Calculated properties

- RbYAl8 in C2/m, +0.5% biaxial strain in the (010) plane: DFT-LDA energy relative to the unstrained cell 0.399 meV/atom, mean in-plane stress, positive in tension 0.591 GPa
- W3MoSe4Te4 in Pmm2, -1% uniaxial strain along [001]: PBE+D3(BJ) energy relative to the unstrained cell 1.093 meV/atom, uniaxial stress, positive in tension -1.537 GPa
- Al3P2As in Pmm2, +2.4% shear strain between [001] and [100]: PET-MAD-S 1.6 (machine-learned potential) energy relative to the unstrained cell 2.325 meV/atom, shear stress 1.438 GPa
- TaNb5P6 in Imm2, +2.4% biaxial strain in the (010) plane, other dimensions held: PET-OMAD-S (machine-learned potential) energy relative to the unstrained cell 20.79 meV/atom, mean in-plane stress, positive in tension 8.497 GPa